DFT results

formula  symmetry  case  functional  remark  density of states within about 0.2 eV of the Fermi energy [states/eV per atom]
WSe3 (tungsten triselenide)  P4/nmm  -  DFT (PBE)  doubtful  0.206
PtIr2Al6  Pmmm  (001)-plane biaxial strain: -1%  DFT (PBE)  -  0.381